Relaxed structures from a DFT study of interstitial H in amorphous In-Ge oxide (In:Ge = 5:1)

They can include metastable forms and reference structures, such as a clean host or a free molecule. Learned potentials proposed many of the starting structures, and made any amorphous part.

A periodic cell (Ge10HIn50O95, charge +1), relaxed in r2SCAN:
156
Lattice="12.7206 0 0 0 12.7206 0 0 0 12.7206" pbc="T T T"
In 4.948 3.231 0.041
O 3.982 5.411 0.016
O 8.15 6.987 0.249
O 9.666 4.507 0.422
In 6.016 6.348 0.386
O 6.692 4.361 0.588
O 4.74 11.659 0.679
Ge 9.954 12.077 0.731
O 0.7 9.648 0.817
Ge 10.043 2.734 0.946
O 11.771 6.862 0.851
In 0.383 11.87 0.85
In 6.806 12.398 0.922
O 5.827 8.324 1.038
In 11.345 8.956 1.044
O 0.513 1.203 1.215
In 7.983 9.007 1.18
O 10.382 0.903 1.48
O 8.401 2.382 1.52
In 9.723 6.198 1.603
O 11.18 11.046 1.694
O 1.344 4.105 1.761
O 8.594 11.38 1.815
In 3.059 5.391 1.857
O 3.099 0.611 2.03
O 4.134 3.459 1.983
Ge 7.542 3.81 2.019
O 11.224 3.243 2.154
O 9.586 8.178 2.356
O 5.319 6.094 2.487
O 3.763 9.818 2.547
O 2.708 7.302 2.648
In 1.74 9.209 2.651
In 11.937 1.377 2.824
O 8.431 5.045 2.897
In 4.229 11.816 2.871
In 5.05 8.169 3.018
O 0.84 11.391 3.031
O 6.229 12.479 3.029
In 2.692 2.44 3.07
O 12.31 8.723 3.135
O 6.45 3.113 3.214
In 12.609 4.427 3.286
O 7.153 9.086 3.382
O 10.887 6.054 3.467
In 7.883 11.052 3.778
O 0.737 2.382 3.949
In 5.127 4.559 3.865
In 11.523 10.845 3.897
O 3.047 4.645 4.022
Ge 11.979 7.279 4.138
O 0.614 6.172 4.298
O 11.321 0.226 4.399
In 6.977 1.493 4.42
In 8.853 8.157 4.452
O 9.694 10.085 4.484
In 2.636 6.62 4.735
In 1.507 12.484 4.704
O 3.109 1.271 4.8
O 8.794 2.638 4.751
In 9.535 4.58 4.805
O 3.249 11.292 4.821
O 4.591 7.512 4.929
O 1.751 8.686 4.911
O 11.483 3.866 4.968
O 8.068 12.596 5.024
H 2.511 9.171 5.271
O 8.745 6.398 5.598
O 5.666 10.536 5.612
In 9.71 0.965 5.689
O 11.493 7.958 5.671
O 0.061 11.003 5.708
O 5.723 4.877 5.846
O 5.607 2.066 5.861
In 12.704 2.487 5.963
Ge 4.084 10.969 6.301
O 1.075 0.717 6.508
O 8.128 9.018 6.464
In 0.327 9.114 6.51
O 3.052 6.175 6.747
In 5.092 6.736 6.78
In 3.336 1.506 6.856
Ge 5.819 3.446 6.912
Ge 6.649 9.824 6.905
O 2.989 9.769 7.045
O 10.043 11.744 7.012
O 11.183 1.594 7.076
O 8.243 1.406 7.232
In 12.077 12.334 7.282
O 0.429 3.935 7.414
O 10.006 4.606 7.398
O 4.208 12.273 7.475
O 5.476 8.749 7.596
In 9.822 9.722 7.584
O 4.303 3.218 7.791
In 8.663 6.378 7.77
O 7.139 3.852 7.981
O 1.23 8.007 8.131
O 6.92 11.068 8.074
Ge 11.629 4.469 8.152
In 1.736 5.622 8.163
O 11.86 9.791 8.16
O 6.556 6.461 8.286
In 9.048 2.833 8.439
In 8.521 12.47 8.396
O 9.961 7.845 8.519
O 12.398 5.968 8.635
Ge 2.656 8.992 8.623
O 2.364 1.645 8.716
O 3.68 7.722 9.261
In 11.95 7.871 9.32
In 5.176 11.92 9.397
O 12.447 12.39 9.37
O 11.041 3.463 9.485
O 9.447 10.804 9.525
In 5.84 8.149 9.633
O 9.555 1.071 9.7
O 2.182 10.261 9.703
O 2.656 4.936 9.85
In 3.461 2.966 9.876
In 6.672 4.858 9.91
O 8.642 5.816 9.968
In 1.73 0.122 10.057
O 7.039 12.63 10.073
O 7.729 8.741 10.188
O 8.182 3.342 10.405
O 5.376 10.122 10.428
In 11.327 10.87 10.363
O 3.82 0.242 10.532
In 11.41 1.34 10.546
O 5.286 3.504 10.682
O 12.298 9.181 10.931
In 7.787 10.708 10.862
O 0.612 1.699 11.031
O 5.635 6.515 10.973
O 11.031 6.537 10.981
In 9.978 4.447 11.084
In 3.303 6.523 11.119
In 9.107 7.58 11.124
In 7.881 1.499 11.267
O 1.144 7.016 11.443
In 1.577 9.442 11.622
O 10.238 2.375 11.96
O 12.441 4.464 11.995
O 1.797 11.748 12.019
O 3.026 2.435 12.104
Ge 12.446 6.198 12.067
O 3.35 8.494 12.071
O 11.297 12.102 12.084
O 8.63 12.477 12.265
O 9.721 9.278 12.398
In 4.897 9.773 12.521
In 3.452 0.378 12.634
O 6.185 1.405 12.616
In 0.975 2.905 12.705
O 6.947 10.415 12.715

A periodic cell (Ge10HIn50O95, charge +1), relaxed in HSE06:
156
Lattice="12.7206 0 0 0 12.7206 0 0 0 12.7206" pbc="T T T"
In 4.944 3.213 0.041
O 3.968 5.439 0.017
O 8.135 6.981 0.261
O 9.68 4.515 0.418
In 6 6.349 0.381
O 6.674 4.364 0.594
O 4.73 11.636 0.668
Ge 9.949 12.089 0.725
O 11.755 6.875 0.828
O 0.702 9.649 0.823
Ge 10.044 2.743 0.947
In 0.367 11.86 0.861
In 6.797 12.383 0.907
O 5.821 8.327 1.037
In 11.343 8.956 1.063
O 0.522 1.186 1.218
In 7.985 8.995 1.18
O 10.387 0.911 1.467
O 8.415 2.409 1.542
In 9.725 6.202 1.597
O 11.181 11.054 1.685
O 1.356 4.095 1.771
O 8.598 11.386 1.793
In 3.06 5.383 1.857
O 3.128 0.609 2.047
O 4.125 3.454 1.969
Ge 7.539 3.827 2.015
O 11.242 3.236 2.137
O 9.579 8.162 2.366
O 5.329 6.103 2.48
O 2.706 7.294 2.649
O 3.754 9.811 2.601
In 1.744 9.194 2.651
In 11.946 1.379 2.813
O 8.439 5.051 2.886
In 4.243 11.8 2.866
In 5.055 8.168 3.018
O 6.232 12.462 3.004
In 2.705 2.44 3.084
O 12.33 8.711 3.122
O 0.828 11.404 3.054
O 6.451 3.142 3.215
In 12.612 4.42 3.279
O 10.916 6.045 3.433
O 7.166 9.102 3.378
In 7.908 11.067 3.748
O 0.733 2.393 3.944
In 5.142 4.592 3.866
In 11.531 10.874 3.899
O 3.076 4.658 4.01
Ge 11.997 7.267 4.112
O 0.627 6.162 4.282
O 11.316 0.245 4.385
In 6.994 1.522 4.406
O 9.708 10.099 4.437
In 8.865 8.18 4.452
In 2.642 6.62 4.729
In 1.513 12.485 4.722
O 3.071 1.308 4.834
O 8.792 2.668 4.776
In 9.541 4.596 4.785
O 3.272 11.342 4.841
O 4.609 7.474 4.916
O 1.751 8.682 4.936
O 11.481 3.881 4.958
O 8.098 12.632 4.957
H 2.499 9.16 5.322
O 8.77 6.412 5.59
O 11.497 7.947 5.632
O 5.67 10.545 5.64
In 9.709 0.984 5.682
O 0.052 11.009 5.726
O 5.637 2.056 5.852
O 5.715 4.863 5.854
In 12.695 2.5 5.951
Ge 4.095 10.987 6.313
O 8.152 9.059 6.447
O 1.061 0.728 6.511
In 0.291 9.106 6.498
O 3.053 6.17 6.74
In 5.093 6.721 6.775
In 3.306 1.496 6.881
Ge 5.81 3.426 6.904
Ge 6.663 9.824 6.907
O 11.188 1.591 7.047
O 10.045 11.736 7.038
O 3.033 9.773 7.057
O 8.269 1.395 7.239
In 12.068 12.351 7.282
O 0.405 3.939 7.415
O 9.996 4.607 7.428
O 4.22 12.282 7.492
O 5.525 8.713 7.587
In 9.805 9.726 7.628
O 4.295 3.188 7.775
In 8.668 6.373 7.767
O 7.107 3.815 7.998
In 1.722 5.638 8.143
O 1.233 8.015 8.102
O 6.939 11.055 8.082
Ge 11.62 4.474 8.169
O 11.842 9.754 8.156
O 6.569 6.434 8.272
In 9.029 2.834 8.444
In 8.527 12.47 8.402
O 9.948 7.833 8.51
O 12.396 5.978 8.621
Ge 2.653 8.986 8.616
O 2.381 1.647 8.755
O 3.688 7.731 9.255
In 11.931 7.867 9.318
In 5.169 11.918 9.414
O 12.445 12.39 9.367
O 11.032 3.474 9.498
O 9.45 10.805 9.549
In 5.855 8.132 9.621
O 9.554 1.076 9.7
O 2.171 10.229 9.708
O 2.656 4.966 9.822
In 3.452 3.01 9.867
In 6.666 4.851 9.907
O 8.628 5.806 9.988
In 1.712 0.151 10.088
O 7.035 12.619 10.068
O 7.736 8.722 10.201
O 8.166 3.324 10.402
O 5.406 10.112 10.417
In 11.337 10.876 10.358
O 3.794 0.173 10.559
In 11.389 1.337 10.569
O 5.262 3.526 10.691
In 7.768 10.692 10.847
O 12.294 9.185 10.91
O 5.634 6.515 10.965
O 11.027 6.521 10.974
O 0.58 1.699 11.051
In 9.946 4.439 11.082
In 3.295 6.539 11.116
In 9.099 7.562 11.149
In 7.875 1.483 11.261
O 1.138 7.023 11.448
In 1.564 9.437 11.621
O 10.223 2.384 11.963
O 12.485 4.473 12.016
O 1.764 11.753 12.029
O 3.025 2.411 12.099
Ge 12.442 6.199 12.061
O 3.347 8.513 12.053
O 11.278 12.096 12.076
O 8.623 12.483 12.265
O 9.723 9.233 12.426
In 4.91 9.763 12.498
In 3.426 0.353 12.649
O 6.203 1.404 12.617
In 0.984 2.898 12.719
O 6.956 10.405 12.707

A periodic cell (Ge10HIn50O95, charge -1), relaxed in r2SCAN:
156
Lattice="12.7206 0 0 0 12.7206 0 0 0 12.7206" pbc="T T T"
In 3.429 0.433 0.03
In 0.938 2.882 0.043
In 4.922 3.266 0.091
O 8.111 7.037 0.217
In 5.997 6.409 0.308
O 9.591 4.544 0.396
O 6.678 4.414 0.572
O 4.661 11.641 0.751
Ge 9.871 12.098 0.797
O 11.751 6.804 0.907
O 0.628 9.579 0.851
In 0.328 11.849 0.889
In 6.753 12.403 0.939
Ge 9.914 2.772 0.969
O 5.773 8.4 0.95
In 11.294 8.935 1.082
In 7.94 9.088 1.143
O 0.388 1.186 1.174
O 10.259 0.946 1.541
In 9.664 6.24 1.577
O 8.324 2.523 1.717
O 11.119 11.053 1.726
O 1.329 4.114 1.809
O 8.541 11.251 1.842
In 3.089 5.424 1.854
O 11.21 3.318 2.049
O 4.099 3.495 2.007
Ge 7.457 4.005 2.089
O 3.202 0.778 2.204
O 5.382 6.145 2.383
O 9.53 8.199 2.35
O 2.775 7.399 2.575
In 11.873 1.493 2.825
In 1.725 9.268 2.783
O 8.415 5.212 2.919
In 5.015 8.193 2.944
O 3.782 9.899 2.863
O 0.893 11.269 2.927
In 4.235 11.893 2.967
O 6.235 12.555 3.019
In 12.531 4.649 3.107
O 12.149 8.776 3.175
O 7.093 9.037 3.287
In 2.792 2.584 3.352
O 6.42 3.387 3.367
O 10.844 6.119 3.579
O 0.915 1.714 3.914
In 11.334 10.79 3.877
In 7.725 11.073 3.9
O 3.06 4.862 3.951
In 5.154 4.921 4.051
O 0.581 6.26 4.243
Ge 11.952 7.378 4.246
O 11.416 0.144 4.299
In 7.188 1.654 4.299
In 8.629 8.043 4.372
O 8.511 0.123 4.46
In 1.176 12.417 4.623
In 2.593 6.795 4.718
O 9.602 9.935 4.714
O 8.964 2.772 4.814
O 11.774 3.661 4.756
O 4.797 7.168 4.814
In 9.781 4.614 4.923
O 1.742 8.71 4.859
O 3.26 12.024 4.966
O 6.32 10.791 5.444
O 2.681 2.592 5.524
H 4.285 9.676 5.513
O 8.738 6.352 5.588
O 12.611 10.946 5.611
In 9.914 1.031 5.658
O 5.767 1.967 5.76
O 11.551 8.003 5.828
In 0.472 2.476 5.933
O 5.481 4.773 6.089
Ge 3.778 10.877 6.233
In 0.569 9.18 6.48
O 1.226 0.434 6.591
O 8.086 8.771 6.576
O 2.959 6.348 6.745
In 5.005 6.761 6.842
Ge 6.726 9.876 6.848
O 11.481 1.588 6.933
Ge 5.846 3.249 6.931
In 3.27 1.292 6.993
In 10.068 9.607 6.983
O 10.088 11.741 6.96
O 8.384 1.347 7.156
O 10.082 4.6 7.255
O 2.485 10.062 7.271
O 0.458 3.991 7.404
O 4.256 12.104 7.445
In 12.138 12.274 7.355
O 5.403 8.873 7.467
In 8.609 6.541 7.721
O 7.177 3.839 7.936
O 4.584 2.689 8.016
Ge 11.633 4.434 8.124
O 11.924 9.857 8.054
In 1.683 5.67 8.161
O 6.989 10.993 8.163
O 6.507 6.518 8.276
O 1.177 7.961 8.275
In 9.02 2.834 8.413
O 9.98 7.951 8.396
In 8.594 12.407 8.361
O 12.343 5.927 8.72
O 2.258 1.633 8.827
Ge 2.522 9.057 8.756
O 3.67 7.813 9.225
In 11.892 7.905 9.21
O 10.958 3.461 9.441
In 5.156 11.979 9.364
In 5.81 8.226 9.544
O 12.403 12.361 9.47
O 9.427 10.874 9.606
O 9.513 1.096 9.688
O 2.755 4.944 9.747
In 3.485 2.903 9.915
In 6.65 4.879 9.855
O 8.632 5.861 9.875
O 2.079 10.231 9.94
O 7.004 12.697 10.038
In 1.676 0.129 10.198
O 7.671 8.733 10.224
O 8.139 3.379 10.39
O 5.318 10.16 10.368
In 11.27 10.814 10.4
O 3.808 0.246 10.592
In 11.32 1.264 10.657
O 5.272 3.566 10.734
In 7.72 10.739 10.769
O 5.606 6.557 10.904
O 12.219 9.095 10.913
O 10.97 6.508 11.022
O 0.511 1.725 11.076
In 9.933 4.458 11.056
In 3.335 6.505 11.066
In 9.089 7.604 11.108
In 7.813 1.53 11.255
O 1.138 6.964 11.527
In 1.478 9.243 11.722
O 10.086 2.373 11.984
O 12.413 4.44 12.008
O 2.989 2.449 12.131
Ge 12.395 6.17 12.081
O 3.351 8.454 12.059
O 1.804 11.823 12.149
O 11.206 12.095 12.129
O 9.722 9.263 12.405
In 4.845 9.832 12.429
O 8.55 12.568 12.36
O 6.13 1.43 12.643
O 6.895 10.487 12.629
O 3.965 5.423 12.714

A periodic cell (Ge10HIn50O95, charge -1), relaxed in HSE06:
156
Lattice="12.7206 0 0 0 12.7206 0 0 0 12.7206" pbc="T T T"
In 3.43 0.418 0.015
O 3.957 5.438 0.001
In 0.945 2.868 0.053
In 4.915 3.259 0.088
O 8.1 7.035 0.231
In 5.988 6.409 0.314
O 9.607 4.551 0.409
O 6.659 4.416 0.583
O 4.652 11.62 0.717
O 0.627 9.581 0.834
Ge 9.859 12.108 0.809
O 11.734 6.819 0.894
O 5.77 8.398 0.947
In 0.336 11.838 0.901
In 6.736 12.387 0.919
Ge 9.916 2.783 0.984
In 11.293 8.935 1.095
In 7.947 9.085 1.147
O 0.379 1.173 1.17
O 10.253 0.953 1.543
In 9.661 6.244 1.585
O 8.328 2.545 1.723
O 11.128 11.06 1.718
O 1.342 4.075 1.848
O 8.556 11.235 1.838
In 3.095 5.409 1.862
O 4.084 3.478 1.991
O 11.207 3.303 2.077
Ge 7.455 4.017 2.087
O 3.211 0.762 2.195
O 5.384 6.15 2.387
O 9.531 8.19 2.36
O 2.778 7.388 2.57
In 11.873 1.469 2.811
In 1.735 9.259 2.78
O 8.406 5.222 2.911
In 5.019 8.193 2.939
O 3.781 9.888 2.853
O 0.897 11.259 2.932
In 4.233 11.875 2.947
O 6.227 12.497 2.978
In 12.534 4.633 3.112
O 12.161 8.772 3.161
In 2.778 2.57 3.332
O 7.104 9.038 3.277
O 6.422 3.401 3.369
O 10.864 6.11 3.572
O 0.9 1.696 3.914
In 11.353 10.789 3.863
In 7.721 11.095 3.881
O 3.092 4.861 3.951
In 5.168 4.94 4.054
O 0.599 6.261 4.201
Ge 11.971 7.37 4.222
O 11.386 0.134 4.276
In 7.221 1.719 4.343
In 8.631 8.064 4.37
O 8.476 0.149 4.474
In 1.18 12.419 4.627
In 2.602 6.787 4.708
O 9.625 9.943 4.701
O 8.998 2.791 4.839
O 11.797 3.701 4.785
O 4.796 7.175 4.811
O 1.751 8.696 4.848
O 3.245 11.995 4.949
In 9.808 4.632 4.952
O 6.36 10.781 5.435
O 2.658 2.565 5.507
O 8.765 6.376 5.584
H 4.369 9.728 5.592
O 12.619 10.959 5.599
In 9.918 1.015 5.659
O 5.799 1.993 5.786
O 11.584 8.006 5.795
In 0.462 2.48 5.929
O 5.515 4.795 6.082
Ge 3.763 10.912 6.255
In 0.584 9.19 6.452
O 1.235 0.424 6.602
O 8.108 8.787 6.565
O 2.967 6.327 6.734
In 5.005 6.769 6.834
Ge 6.746 9.879 6.842
O 11.502 1.556 6.898
Ge 5.829 3.277 6.943
In 10.091 9.607 6.935
In 3.228 1.325 7.028
O 10.097 11.731 6.983
O 8.431 1.346 7.18
O 10.082 4.613 7.258
O 2.495 10.063 7.28
O 0.439 3.989 7.419
In 12.145 12.268 7.363
O 5.447 8.855 7.463
O 4.24 12.143 7.454
In 8.606 6.568 7.718
O 4.533 2.754 7.994
O 7.153 3.811 7.974
O 11.937 9.848 8.005
Ge 11.621 4.451 8.134
In 1.675 5.671 8.142
O 1.186 7.955 8.239
O 7 10.999 8.153
O 6.51 6.504 8.262
O 9.998 7.954 8.346
In 9.009 2.837 8.439
In 8.607 12.404 8.376
O 12.345 5.941 8.71
Ge 2.518 9.039 8.752
O 2.26 1.668 8.865
O 3.683 7.815 9.209
In 11.894 7.923 9.156
O 10.925 3.488 9.439
In 5.141 11.973 9.369
In 5.824 8.204 9.533
O 12.394 12.348 9.482
O 9.499 1.103 9.715
O 2.735 4.981 9.743
O 9.417 10.899 9.65
In 3.469 2.965 9.913
In 6.653 4.88 9.862
O 8.621 5.858 9.879
O 2.062 10.173 9.955
O 6.988 12.681 10.04
In 1.647 0.18 10.225
O 7.69 8.7 10.204
O 8.122 3.367 10.414
O 5.351 10.147 10.358
In 11.258 10.811 10.42
O 3.778 0.19 10.586
In 11.286 1.23 10.711
O 5.249 3.594 10.737
In 7.677 10.702 10.733
O 5.608 6.557 10.905
O 12.197 9.082 10.865
O 10.95 6.465 11.034
O 0.465 1.739 11.085
In 9.904 4.451 11.067
In 3.343 6.513 11.07
In 9.086 7.583 11.136
In 7.787 1.512 11.253
O 1.123 6.965 11.536
In 1.452 9.185 11.712
O 10.101 2.398 12.003
O 3.351 8.456 12.037
O 2.983 2.434 12.117
O 12.464 4.449 12.055
Ge 12.381 6.168 12.083
O 11.172 12.093 12.131
O 1.777 11.87 12.15
O 9.731 9.223 12.422
In 4.853 9.815 12.415
O 8.528 12.607 12.404
O 6.107 1.423 12.632
O 6.911 10.473 12.616

A periodic cell (Ge10In50O95), relaxed in r2SCAN:
155
Lattice="12.7206 0 0 0 12.7206 0 0 0 12.7206" pbc="T T T"
In 3.394 0.424 0.043
O 3.994 5.425 0.039
In 0.938 2.869 0.055
In 4.973 3.239 0.135
O 8.145 6.99 0.225
O 9.655 4.527 0.383
In 6.036 6.365 0.371
O 6.719 4.371 0.649
O 4.722 11.695 0.722
Ge 9.95 12.077 0.707
O 0.675 9.574 0.782
In 0.355 11.813 0.834
Ge 9.999 2.756 0.915
O 11.755 6.799 0.869
In 6.824 12.431 0.927
O 5.821 8.377 0.984
In 11.344 8.912 1.024
In 7.961 9.043 1.134
O 0.487 1.133 1.179
O 10.361 0.922 1.423
O 8.413 2.431 1.637
In 9.688 6.202 1.593
O 11.163 11.016 1.643
O 8.618 11.33 1.818
O 1.378 4.014 1.88
In 3.072 5.42 1.869
O 11.312 3.262 1.991
O 4.166 3.509 2.075
Ge 7.535 3.862 2.115
O 3.227 0.75 2.229
O 9.496 8.161 2.359
O 5.486 6.158 2.455
O 2.818 7.391 2.556
In 1.754 9.242 2.701
O 3.796 9.899 2.737
In 11.889 1.41 2.801
O 8.513 5.061 2.944
O 0.872 11.254 2.93
In 4.322 11.864 2.918
In 5.024 8.197 2.975
O 6.322 12.529 3.034
In 12.531 4.622 3.117
O 12.178 8.737 3.093
In 2.73 2.574 3.294
O 7.109 9.159 3.346
O 6.478 3.233 3.371
O 10.877 6.102 3.555
In 11.463 10.757 3.807
In 7.912 11.072 3.794
O 0.886 1.611 3.931
In 5.158 4.77 3.95
O 3.078 4.888 3.956
O 11.163 0.084 4.185
O 0.622 6.236 4.215
Ge 11.999 7.363 4.207
In 8.643 8.047 4.367
In 7.105 1.548 4.47
O 9.706 9.929 4.643
In 1.329 12.374 4.63
O 8.955 2.631 4.736
O 11.736 3.629 4.739
In 2.638 6.81 4.736
O 1.718 8.698 4.779
In 9.732 4.541 4.867
O 4.769 7.302 4.857
O 3.369 11.923 4.914
O 8.151 12.597 5.041
O 2.645 2.63 5.457
O 8.753 6.349 5.573
O 5.531 10.538 5.619
O 12.685 10.998 5.59
In 9.882 0.942 5.667
O 11.599 8.037 5.766
O 5.667 1.976 5.895
In 0.459 2.463 5.904
O 5.655 4.814 5.963
Ge 3.997 11.087 6.315
O 7.997 8.979 6.367
In 0.62 9.199 6.426
O 1.32 0.442 6.59
O 3.04 6.279 6.749
In 5.085 6.725 6.814
O 11.502 1.556 6.876
In 10.07 9.628 6.899
Ge 6.582 9.842 6.89
In 3.29 1.501 7.032
Ge 5.849 3.355 6.956
O 10.133 11.749 6.976
O 2.877 9.897 7.057
O 8.403 1.39 7.188
O 10.097 4.595 7.229
In 12.193 12.292 7.315
O 0.488 3.987 7.375
O 5.416 8.765 7.607
O 4.207 12.313 7.568
In 8.663 6.418 7.723
O 4.483 3.044 8.005
O 7.214 3.853 7.953
O 11.942 9.859 7.992
O 6.895 11.102 8.028
Ge 11.671 4.461 8.08
In 1.748 5.652 8.159
O 1.267 8.027 8.157
O 9.974 7.951 8.25
O 6.563 6.474 8.294
In 8.588 12.405 8.338
In 9.071 2.839 8.435
O 12.39 5.975 8.628
Ge 2.675 9.034 8.649
O 2.29 1.727 8.861
In 11.907 7.936 9.111
O 3.698 7.762 9.283
O 11.017 3.487 9.408
In 5.175 11.998 9.441
O 12.469 12.372 9.417
In 5.851 8.167 9.627
O 9.416 10.848 9.554
O 9.568 1.077 9.669
O 2.704 4.972 9.837
O 2.2 10.277 9.757
In 6.682 4.863 9.887
O 8.691 5.845 9.882
In 3.486 2.982 9.988
O 7.054 12.679 10.033
In 1.731 0.144 10.142
O 7.72 8.729 10.241
In 11.294 10.824 10.28
O 8.19 3.377 10.393
O 5.402 10.165 10.407
O 3.826 0.293 10.627
In 11.383 1.252 10.615
O 5.309 3.552 10.78
O 12.281 9.129 10.812
In 7.774 10.733 10.819
In 10.005 4.462 11.044
O 5.648 6.518 10.963
O 11.031 6.527 10.964
O 0.564 1.702 11.087
In 3.334 6.534 11.13
In 9.122 7.575 11.124
In 7.884 1.52 11.236
O 1.179 7.018 11.533
In 1.543 9.363 11.61
O 10.172 2.385 11.926
O 12.479 4.465 12.006
Ge 12.443 6.199 12.046
O 11.269 12.068 12.042
O 3.372 8.517 12.054
O 1.832 11.75 12.078
O 3.017 2.465 12.203
O 8.613 12.512 12.282
O 9.733 9.243 12.406
In 4.89 9.836 12.48
O 6.228 1.443 12.638
O 6.939 10.48 12.684

A periodic cell (Ge10HIn50O95, charge +1), relaxed in r2SCAN:
156
Lattice="12.7206 0 0 0 12.7206 0 0 0 12.7206" pbc="T T T"
In 4.941 3.242 0.052
O 3.997 5.422 0.059
O 8.166 6.978 0.262
O 9.659 4.526 0.407
In 6.049 6.334 0.388
O 6.686 4.352 0.61
O 4.761 11.678 0.682
Ge 9.966 12.096 0.738
O 0.709 9.65 0.848
Ge 10.046 2.758 0.923
O 11.746 6.869 0.853
O 5.833 8.328 0.948
In 0.401 11.892 0.852
In 6.822 12.425 0.932
In 7.98 9.023 1.137
In 11.354 8.971 1.077
O 0.527 1.237 1.236
O 10.39 0.931 1.465
O 8.407 2.386 1.495
In 9.739 6.199 1.622
O 11.186 11.069 1.713
O 1.345 4.091 1.782
O 8.616 11.371 1.838
In 3.029 5.411 1.876
O 3.125 0.636 2.012
O 4.13 3.488 2.024
Ge 7.554 3.803 2.03
O 11.205 3.277 2.157
O 9.525 8.191 2.354
O 5.426 6.122 2.553
O 2.831 7.357 2.631
O 3.78 9.87 2.552
In 11.911 1.398 2.821
In 1.747 9.283 2.764
O 8.457 5.027 2.907
In 4.979 8.169 2.862
In 4.249 11.854 2.877
In 2.636 2.438 3.016
O 0.862 11.441 3.001
O 6.254 12.494 3.038
O 12.233 8.772 3.129
O 6.473 3.095 3.225
In 12.577 4.444 3.291
O 7.106 9.112 3.327
O 10.813 6.155 3.56
In 5.111 4.511 3.845
In 7.91 11.016 3.787
In 11.546 10.848 3.88
O 0.708 2.37 3.963
O 3.056 4.788 4.028
O 0.582 6.192 4.205
Ge 11.976 7.352 4.19
O 11.275 0.213 4.357
In 7 1.462 4.431
In 8.694 8.044 4.352
O 9.76 9.956 4.616
In 2.567 6.727 4.735
In 1.49 12.567 4.674
O 3.091 1.367 4.79
O 8.809 2.602 4.768
In 9.524 4.563 4.835
O 1.75 8.647 4.807
O 3.232 11.399 4.812
O 11.477 3.872 4.974
O 4.736 7.683 4.994
O 8.069 12.538 5.047
H 4.659 8.592 5.33
O 8.687 6.366 5.597
O 5.523 10.398 5.627
O 0.1 11.07 5.64
In 9.726 0.92 5.705
O 5.62 2.062 5.846
O 5.696 4.879 5.843
O 11.622 8.051 5.758
In 12.698 2.495 5.989
O 8.045 8.995 6.338
Ge 3.986 10.986 6.303
In 0.651 9.209 6.434
O 1.096 0.74 6.527
O 3.052 6.223 6.722
In 3.294 1.525 6.859
Ge 5.824 3.428 6.905
In 5.079 6.634 6.903
In 10.107 9.59 6.876
Ge 6.621 9.793 6.907
O 10.087 11.71 6.958
O 11.203 1.56 7.088
O 2.932 9.78 7.101
O 8.266 1.334 7.248
In 12.115 12.282 7.303
O 0.435 3.986 7.394
O 10.003 4.609 7.376
O 4.168 12.29 7.467
O 5.484 8.676 7.614
O 4.3 3.231 7.778
In 8.688 6.413 7.769
O 7.145 3.811 7.975
O 11.969 9.856 7.968
O 6.868 11.086 8.019
Ge 11.627 4.5 8.136
In 1.722 5.69 8.174
O 1.274 7.986 8.183
O 6.587 6.419 8.329
O 9.988 7.954 8.256
In 9.063 2.795 8.424
In 8.588 12.369 8.383
O 12.373 6 8.642
O 2.361 1.668 8.739
Ge 2.684 8.979 8.697
In 11.908 7.971 9.144
O 3.724 7.692 9.273
In 5.193 11.934 9.364
O 12.463 12.378 9.391
O 11.055 3.466 9.455
O 9.439 10.837 9.588
O 9.557 1.065 9.7
In 5.876 8.133 9.665
O 2.666 4.969 9.838
O 2.221 10.246 9.771
In 3.466 2.994 9.873
In 6.715 4.841 9.919
O 8.699 5.838 9.943
In 1.739 0.129 10.077
O 7.046 12.625 10.053
O 7.747 8.711 10.25
O 8.213 3.348 10.407
O 5.408 10.128 10.395
In 11.296 10.867 10.367
O 3.835 0.239 10.521
In 11.415 1.332 10.527
O 5.292 3.514 10.688
O 12.31 9.172 10.834
In 7.8 10.709 10.855
O 0.61 1.706 11.033
O 5.657 6.483 10.984
O 11.05 6.576 10.95
In 10.031 4.458 11.068
In 3.329 6.523 11.145
In 7.856 1.493 11.233
In 9.145 7.576 11.168
O 1.192 7.039 11.552
In 1.555 9.399 11.657
O 10.309 2.412 11.95
O 12.444 4.503 11.985
O 1.817 11.77 12.036
O 3.026 2.457 12.113
Ge 12.443 6.242 12.054
O 3.378 8.508 12.051
O 11.303 12.098 12.101
O 8.623 12.528 12.308
O 9.749 9.283 12.422
In 4.9 9.819 12.472
In 3.482 0.392 12.619
O 6.162 1.416 12.61
In 0.956 2.919 12.692
O 6.956 10.451 12.707
